Computed values

Zn3WO6 in I-42m, tetragonal by r²SCAN+rVV10 => energy of formation -1.91 eV/atom